Calculations on InGaSeTe [#160] with SevenNet-0+D3(BJ) (machine-learned potential) yield a ΔEf of -0.36 eV per atom.

With PET-OMat-S (machine-learned potential), we obtain for Pb2Si4C3Ge3 [#8] a GH of 22.71 GPa, an isotropic Young's modulus in the Voigt–Reuss–Hill (VRH) scheme of 58.40 GPa, a maximum phonon frequency at Γ (simulation cell) of 835.2 cm^-1, a νH of 0.286, a polycrystalline longitudinal sound velocity of 3.680 km/s and an isotropic aggregate VS of 2.014 km/s.

Calculations on the (110) surface of ZnSnSb2 [I-42d] (4.5 Å film) with PBE yield a surface energy of 0.37 J/m2.

Calculations on rutile tungsten dioxide(100) surface [#136] (7.4 Å thick film) with LDA yield a calculated energy gap of 0.00 eV.

Calculations on a neutral Cu interstitial in Pb7S5Te2 [P-1] (28-atom cell) with PBEsol yield a greatest distance moved by any host atom of 0.282 angstrom.

With PBE, we obtain for CdHg5S6 [#6] a lattice constant a of 7.321 angstrom, a unit cell dimension b of 4.232 angstrom, a c of 10.36 angstrom, a D_calc of 6.766 g cm⁻³, an avg. NN distance rNN of 2.586 angstrom and an interaxial angle β in the conventional cell of 90.05 °.

With PBE, we obtain for the neutral Mo vacancy in MoTi [#221] (cell size N_atoms = 32) a N(E) within ~0.4 eV of EF of 1.423 states/eV per atom.

With PBE, we obtain for a sheet of SnSSe a calculated energy gap of 0.98 eV.

With PBEsol, we obtain for the neutral Sb vacancy (site 3 of 6) in GaAl5Sb6 [#6] (cell size N_atoms = 24) (remark: doubtful) a total spin moment per cell of 0.224 μ_B and a maximum atom-resolved spin moment of 0.015 μ_B.

With PBE, we obtain for TiCu(100) surface [#62] (7.8 Å thick film) a calculated energy gap of 0.00 eV.

Calculations on cubic boron antimonide with PBE yield an optical birefringence (extraordinary minus ordinary) of 0.000.

Calculations on barium monosilicide(100) surface [#63] (9.9 Å thick film) with PBEsol yield a surface energy of 0.84 J/m2.

Calculations on cubic gallium nitride(110) surface (6.4 Å thick film) with LAK yield an ionization potential (IP) of 6.03 eV. Measurements on GaN (P63mc) find an ionisation energy of 7.5 eV (p-type; sum of electron affinity and band gap).

With WC, we obtain for a neutral O vacancy (next to 3 Cd and 1 Mg) in Mg2CdZnO4 [P3m1] (32-atom cell, from the pure elements) (remark: doubtful: it includes the strain energy of another functional's geometry) a defect formation energy of 2.38 eV.

With PET-OMat-S+D3(BJ) (machine-learned potential), we obtain for a neutral Ag-on-Ga antisite in Ag2InGaS4 [I-4] (32-atom cell, from the pure elements) a defect formation energy of 2.90 eV.

Calculations on Hf2ZrSe6 [#12] with PET-OMat-S+D3(BJ) (machine-learned potential) yield a mean atomic volume of 24.3 Å³ per atom.

With LDA, we obtain for NaLiNb2O6 [#160] (remark: doubtful: it includes the strain energy of another functional's geometry) a ΔEf of -2.87 eV per atom.

Calculations on Mg5CdO6(100) surface [#12] (4.6 Å thick film) with MACE-MPA-0+D3(BJ) (machine-learned potential) yield a surface energy of 2.67 J/m2.

With PBE, we obtain for Pb4SnSeTe4(11-20) surface [#160] (9.1 Å thick film) a calculated energy gap of 0.89 eV.

With SevenNet-0 (machine-learned potential), we obtain for β-germanium nitride [#176] a mean atomic volume of 12.7 Å³ per atom.

With GFN1-xTB (tight binding), we obtain for Pt incorporated on the Ti sublattice in CuTi2S4 [#141] (sublattice concentration 1/8) a N(E) within ~0.4 eV of EF of 0.926 states/eV per atom.

With SevenNet-0 (machine-learned potential), we obtain for a free-standing 2D crystal of VCrO2Cl2 a mean 2D Young's modulus of 69.04 N/m and an enthalpy of mixing from the two-dimensional end members CrOCl and VOCl of the same structure type of 17.44 meV per atom.

With PBE, we obtain for the (100) surface of FeRh2Sb [I4/mmm] (8.1 Å film) a surface energy of 1.46 J/m2.

With r²SCAN, we obtain for CdSiNSb(11-20) surface [#156] (5.9 Å thick film) a calculated smallest direct gap of 1.157 eV.

Calculations on Al3N2P [#156] with AM05 yield an elastic constant C33 of 305.5 GPa, an elastic constant C44 of 47.18 GPa, a νH of 0.296 and a HV (empirical estimate) of 8.807 GPa.

Calculations on CuNi3 [#221] with WC (remark: doubtful) yield a magnetization M of 0.38 Bohr magnetons per atom.

With AM05, we obtain for Nb3W [#225] a mean atomic volume of 16.8 Å³ per atom.

With r2SCAN+D3(BJ), we obtain for the neutral Mo vacancy (site 3 of 3) in NbMo3Se8 [#25] (cell size N_atoms = 24) an average displacement of first-nearest-neighbor atoms away from the defect site of 0.001 angstrom and a greatest distance moved by any host atom of 0.054 angstrom.

Calculations on CuPt-ordered Ga2PAs(11-20) surface [#160] (5.9 Å thick film) with PBEsol+D3 yield a surface energy of 0.98 J/m2.

Calculations on a neutral Zn vacancy in ZnCr2O4 [I41/amd] (28-atom cell) with r²SCAN yield an average displacement of first-nearest-neighbor atoms away from the defect site of 0.111 angstrom and a greatest distance moved by any host atom of 0.113 angstrom.

Calculations on Cd2STe(11-20) surface [#160] (4.4 Å thick film) with PBEsol yield a calculated smallest direct gap of 2.012 eV.

Calculations on the neutral Ti vacancy (next to 1 C and 5 N) in Ti5CN4 [#12] (30-site supercell, all Δμ = 0 relative to the elemental phases) with r²SCAN yield a defect formation energy of 3.87 eV.